DFT results

When BiAlZn2O6 [R3, rhombohedral] is calculated with DFT-PBEsol, the energy of formation is -1.66 eV/atom.

We ran DFT-r2SCAN on ordered Mg0.5Zn0.5S0.875Se0.125 [P3m1, trigonal] (-1.5% biaxial strain in the (10-10) plane) and found that its energy relative to the unstrained cell is 3.471 meV/atom and its mean in-plane stress, positive in tension is -1.727 GPa.